{"compound": "intermetallic TaPt₅", "space_group": "C2/m, No. 12", "system": "(110) surface plane, d_slab = 14.1 Å", "method": "DFT-PBEsol", "surface energy per unit area [J/m2]": 2.50}
{"compound": "CdGaNO", "space_group": "Pca2₁, No. 29", "system": "(110) surface plane, d_slab = 8.9 Å", "method": "DFT-PBEsol", "surface energy per unit area [J/m2]": 1.50}
{"compound": "intermetallic BaRh₂In", "space_group": "R-3m, No. 166", "system": "(11-20) surface plane, d_slab = 11.5 Å", "method": "BEEF-vdW", "remark": "doubtful: it includes the strain energy of another functional's geometry", "surface energy per unit area [J/m2]": 0.84}
{"compound": "intermetallic TiAu₂Zn₂", "space_group": "Cmcm, No. 63", "system": "(001) surface plane, d_slab = 6.5 Å", "method": "BEEF-vdW", "surface energy per unit area [J/m2]": 1.14}
{"compound": "zirconium tungsten nitride Zr₃W₃N₄", "space_group": "C2, No. 5", "system": "(100) surface plane, d_slab = 11.8 Å", "method": "HSE12s", "remark": "doubtful: it includes the strain energy of another functional's geometry", "surface energy per unit area [J/m2]": 2.11}
{"compound": "SrPdCuGe2", "space_group": "I-4m2", "system": "(100) surface, 6.5 Å film", "method": "DFT-r2SCAN", "surface energy per unit area [J/m2]": 1.05}
{"compound": "intermetallic YSc₄", "space_group": "I4/m, No. 87", "system": "(110) surface plane, d_slab = 5.2 Å", "method": "DFT (LDA)", "remark": "doubtful: it includes the strain energy of another functional's geometry", "surface energy per unit area [J/m2]": 1.40}
{"compound": "intermetallic RuRh₃", "space_group": "P6₃/mmc, No. 194", "system": "(0001) surface plane, d_slab = 4.3 Å", "method": "DFT-PBEsol", "surface energy per unit area [J/m2]": 2.51}
{"compound": "BaCaZnAs2", "space_group": "Cmc21", "system": "(110) surface, 4.2 Å film", "method": "HSEsol", "remark": "doubtful: it includes the strain energy of another functional's geometry", "surface energy per unit area [J/m2]": 0.73}
{"compound": "AlAsO₄", "space_group": "Cmmm, No. 65", "system": "(100) surface plane, d_slab = 12.0 Å", "method": "MACE-MPA-0 (machine-learned potential)", "surface energy per unit area [J/m2]": 1.72}
{"compound": "In4GaP4Sb", "space_group": "Imm2", "system": "(100) surface, 4.2 Å film", "method": "HSE12s+SOC", "remark": "doubtful: it includes the strain energy of another functional's geometry", "surface energy per unit area [J/m2]": 0.49}
{"compound": "YPt2In", "space_group": "P21/m", "system": "(010) surface, 6.5 Å film", "method": "SOGGA", "remark": "doubtful: it includes the strain energy of another functional's geometry", "surface energy per unit area [J/m2]": 1.56}
{"compound": "magnesium vanadium selenide MgV₂Se₄", "space_group": "C2/m, No. 12", "system": "(010) surface plane, d_slab = 5.1 Å", "method": "rMS-RPBEl", "remark": "doubtful: it includes the strain energy of another functional's geometry", "surface energy per unit area [J/m2]": 0.23}
{"compound": "KAuCl4", "space_group": "P21/c", "system": "(001) surface, 6.0 Å film", "method": "DFT-HSE06", "surface energy per unit area [J/m2]": 0.06}
{"compound": "intermetallic Au₅Ag₄Al", "space_group": "P4/mmm, No. 123", "system": "(110) surface plane, d_slab = 6.2 Å", "method": "r²SCAN+rVV10", "remark": "doubtful: it includes the strain energy of another functional's geometry", "surface energy per unit area [J/m2]": 1.31}
{"compound": "chromium iron antimonide CrFe₃Sb₄", "space_group": "P-3m1, No. 164", "system": "(10-10) surface plane, d_slab = 10.2 Å", "method": "MACE-MPA-0 (machine-learned potential)", "surface energy per unit area [J/m2]": 0.90}
{"compound": "calcium silver germanide Ca₃Ag₂Ge₄", "space_group": "C2/m, No. 12", "system": "(010) surface plane, d_slab = 6.5 Å", "method": "DFT-r2SCAN", "surface energy per unit area [J/m2]": 0.89}
{"compound": "V2Fe3Si", "space_group": "P63/mmc", "system": "(10-10) surface, 8.0 Å film", "method": "DFT-r2SCAN", "remark": "doubtful", "surface energy per unit area [J/m2]": 2.58}
{"compound": "Cs2PbF2Cl2", "space_group": "I4/mmm", "system": "(100) surface, 12.2 Å film", "method": "DFT (LDA)", "remark": "doubtful: it includes the strain energy of another functional's geometry", "surface energy per unit area [J/m2]": 0.30}
{"compound": "intermetallic Sc₂ZrIn", "space_group": "I4/mmm, No. 139", "system": "(100) surface plane, d_slab = 6.6 Å", "method": "DFT-PBEsol", "surface energy per unit area [J/m2]": 1.52}
{"compound": "TiAuAl", "space_group": "P-6m2", "system": "(11-20) surface, 6.5 Å film", "method": "PET-OMat-S (machine-learned potential)", "surface energy per unit area [J/m2]": 1.51}
{"compound": "intermetallic SrPtAl₂", "space_group": "R-3m, No. 166", "system": "(11-20) surface plane, d_slab = 8.6 Å", "method": "DFT-HSE06", "remark": "doubtful: it includes the strain energy of another functional's geometry", "surface energy per unit area [J/m2]": 1.15}
{"compound": "intermetallic Zr₂Sn", "space_group": "Pnma, No. 62", "system": "(001) surface plane, d_slab = 9.1 Å", "method": "DFT-r2SCAN", "surface energy per unit area [J/m2]": 1.76}
{"compound": "intermetallic CrNi₄", "space_group": "I4/m, No. 87", "system": "(001) surface plane, d_slab = 6.9 Å", "method": "DFT-r2SCAN", "surface energy per unit area [J/m2]": 2.24}
{"compound": "hafnium nickel germanide HfNiGe", "space_group": "P6₃mc, No. 186", "system": "(10-10) surface plane, d_slab = 14.0 Å", "method": "DFT (LDA)", "remark": "doubtful: it includes the strain energy of another functional's geometry", "surface energy per unit area [J/m2]": 2.75}
{"compound": "nickel gold silicide Ni₄Au₂Si₇", "space_group": "C2/m, No. 12", "system": "(001) surface plane, d_slab = 14.9 Å", "method": "PET-OMAD-S (machine-learned potential)", "surface energy per unit area [J/m2]": 1.86}
{"compound": "intermetallic Rh₂Pt₅", "space_group": "C2/m, No. 12", "system": "(001) surface plane, d_slab = 18.2 Å", "method": "DFT-r2SCAN", "surface energy per unit area [J/m2]": 2.23}
{"compound": "CoS₂Cl₂", "space_group": "C2/m, No. 12", "system": "(001) surface plane, d_slab = 7.0 Å", "method": "MACE-MPA-0 (machine-learned potential)", "surface energy per unit area [J/m2]": 0.18}
{"compound": "CaCo2B2N", "space_group": "I4/mmm", "system": "(100) surface, 5.1 Å film", "method": "DFT-PBEsol", "surface energy per unit area [J/m2]": 2.28}
{"compound": "barium gold bismuth antimonide BaAu₂BiSb", "space_group": "P4/nmm, No. 129", "system": "(100) surface plane, d_slab = 4.9 Å", "method": "r²SCAN+rVV10", "remark": "doubtful: it includes the strain energy of another functional's geometry", "surface energy per unit area [J/m2]": 0.65}
{"compound": "Pd5Te", "space_group": "Cmmm", "system": "(100) surface, 8.1 Å film", "method": "DFT-r2SCAN", "surface energy per unit area [J/m2]": 1.22}
{"compound": "intermetallic Hf₃Fe₂In", "space_group": "P4/mmm, No. 123", "system": "(110) surface plane, d_slab = 12.9 Å", "method": "r²SCAN+rVV10", "surface energy per unit area [J/m2]": 2.17}